formula & symmetry & system & theory & remark & result \\
\hline
gas-phase ligand exchange Pt(MeCp)(CH3)3 + AlH3 → PtH(MeCp)(CH3)2 + AlH2(CH3) & - & - & PW6B95-D3(BJ)//ωB97X-D3(BJ) & not checked against measurements & H(products) − H(reactants) at 298 K -57.2 kJ/mol \\
gaseous GeCl(OMe) & - & name: chloro(methoxo)germanium & binary-encounter-Bethe (BEB) theory on Hartree-Fock orbitals with an ωB97M-V threshold & not checked against measurements & maximum total electron ionization cross section σ_max 10.5 Å²; E(σ_max) for electron-impact ionization 73 eV \\
tetragonal W5Si3 & - & - & PBEsol + Boltzmann transport & the same calculation in r2SCAN missed its lab check; the mean free path is too short for Boltzmann transport to be reliable & electrical resistivity due to phonon scattering at 373 K, current along a 59.6 μΩ cm; electron-phonon resistivity at 373 K along [001] 72.7 μΩ cm; phonon-limited electrical resistivity at 373 K, averaged over directions 63.4 μΩ cm \\
quartz (SiO2) & P3221, no. 154 & As-for-Si substitution, charge 0, spin 1/2, about C2 symmetry, nucleus: As with 4 O at 1.74 to 1.82 Å, part of the defect and with the most spin & PBEsol on HSE06 geometries & this charge is never the stable one; the isotropic part lacks core polarization; in a test radical the isotropic part was over 25% off the all-electron value & Fermi contact hyperfine constant of ⁷⁵As 3877 MHz; axial component T of the As-75 hyperfine tensor (A∥ = a_iso + 2T) 67.6 MHz \\
gas-phase electron-impact dissociative ionization BCl(NH2)2 + e⁻ → NH2⁺ + BCl(NH2) + 2e⁻ & - & - & PBE0-D3(BJ)//ωB97X-D3(BJ) & not checked against measurements & minimum energy thermochemically required for the reaction at 0 K 16.46 eV \\
ring ligand detachment from adsorbed Rh(cyclo[CCHCHCHCH]) to form Rh* and cyclo[CCHCHCHCH]* on the mixed Al–Rh termination of RhAl(110) & - & - & rev-vdW-DF2 & this method missed its lab check; the saddle has no imaginary mode on a rigid slab & reaction barrier measured from the adsorbed reactant 0.68 eV \\
gas-phase electron–NbBr5 collision process yielding the NbBr4⁺ fragment ion, a neutral Br atom and 2 free electrons & - & - & ωB97M-V//ωB97X-D3(BJ) & not checked against measurements & minimum energy thermochemically required for the reaction at 0 K 9.56 eV \\
FSG (SiOF) with 7 at.% F (modeled as Si36F8O68) & - & reaction Si-F + H2O → Si-OH + HF of one molecule with one Si-F bond, 3 typical bonds, averaged & PBE0-D3(BJ) on r2SCAN+rVV10 geometries & barely checked against measurements; the glass is a bond-switching model; probably about 0.2 eV too low, to judge by coupled cluster on molecules & energy of the transition state with respect to the separated reactants (free molecule and glass) 1.02 eV; activation energy relative to the molecule's lowest-energy state next to the bond 1.27 eV \\
gas-phase reaction B(NMe2)(OH)2 → B(OH)2 + NMe2 & - & - & ωB97M-V//PBE0-D3(BJ) & not checked against measurements & bond dissociation enthalpy at 298 K 491.0 kJ/mol; Gibbs free energy change of the reaction at 298 K and 1 bar 437 kJ/mol; Gibbs free energy change of the reaction at 500 K and 1 bar 400 kJ/mol; Gibbs free energy change of the reaction at 700 K and 1 bar 363 kJ/mol \\
an O dangling bond (backed by two Al) near the interface of amorphous Al2O3 on monolayer MoS2 & - & 1.2 Å into the amorphous Al2O3 from interface 1 & HISS & one site in one model; the defect moves or rebonds away from this site; includes a wider rearrangement of the stack; not converged with the cell's size; its depth differs with its charge; the same calculation in HSE06 missed its lab check & trap energy above the valence band of 1L MoS2, +1/-1 transition 0.83 eV \\
EI fragmentation pathway AsI + e⁻ → As⁺ + I + 2e⁻ (gas phase) & - & - & ωB97M-V//ωB97X-D3(BJ) & not checked against measurements; an atom's spin-orbit lowering may be too small & minimum energy thermochemically required for the reaction at 0 K 11.61 eV \\
TiAl3 & I4/mmm & O migration by the interstitial mechanism, in the fastest direction, nearly isotropic & r2SCAN + harmonic transition-state theory & not checked against measurements & common logarithm of the diffusion constant in m² s⁻¹ at 100 °C -11.0; common logarithm of the diffusion constant in m² s⁻¹ at 400 °C -9.2; common logarithm of the diffusion constant in m² s⁻¹ at 800 °C -8.2; activation energy for diffusion from the Arrhenius slope at 400 °C 0.37 eV; log₁₀ of the diffusivity prefactor in m²/s at 400 °C -6.4 \\
electron-induced dipolar dissociation of gaseous GaHCl into Cl⁻ and GaH⁺ & - & - & r2SCAN-D4//ωB97X-D3(BJ) & not checked against measurements & minimum energy thermochemically required for the reaction at 0 K 7.96 eV \\
α-Al2O3 & - & defect pair of a Ge-for-Al substitution and H at an interstitial site, charge 0, atom: O with 3 Al at 1.83 to 1.95 Å and 1 Ge at 2.02 Å, 2.0 Å from the defect & DFT-r2SCAN & - & ground-state Bader charge of O -1.59 e; Δq_Bader(O) relative to the pristine bulk 0.09 e \\
ZrF(OH)2⁺ formation via neutral loss of OH from ZrF(OH)3⁺ in the gas phase & - & - & ωB97M-V//ωB97X-D3(BJ) & not checked against measurements & D(0 K) 1.43 eV \\
a-InGaZnO4 (cooling rate 3 K/ps) & - & In atom (bonded to 6 O; 3.51 Å from the defect) at an O vacancy holding two H (charge 0; as two H on metals; the missing O was bonded to 2 In and 1 Ga; nearest metals Ga at 1.9 Å, In at 2.0 Å, In at 2.5 Å, Zn at 3.1 Å and Ga at 3.4 Å) & DFT-r2SCAN & not checked against measurements; a learned potential made the glass; with the core hole its sign may differ & initial-state chemical shift of the In 1s binding energy from its mean in the defect-free film -0.09 eV; initial-state contribution to the In 1s binding energy shift, referenced to the same atom with no defect present 0.03 eV \\